First-principles data

According to DFT-PBEsol, huntite-type LaSc₃B₄O₁₂ has a calculated minimum direct band gap of 4.421 eV.
At the DFT-PBE level, V₃PdZn₈ in #123 (remark: not the ground state; doubtful) shows an atomic volume of 14.3 A^3/atom.
According to DFT (LDA), a free-standing 2D crystal of GeBiSbTe₄ (uniaxial strain of +1.5% parallel to the shortest primitive vector) (remark: doubtful) has a VBM depth below vacuum of 4.57 eV.
At the DFT-PBE level, Cu₃Au₃Sn₂ in #166 shows a calculated energy gap of 0.00 eV.